First-principles data

* CdZn3S2Se2 (Cmm2): GGA-PBEsol calculated minimum direct band gap 1.218 eV
* CsAgCdO2 (C2/m): HSE calculated minimum direct band gap 1.263 eV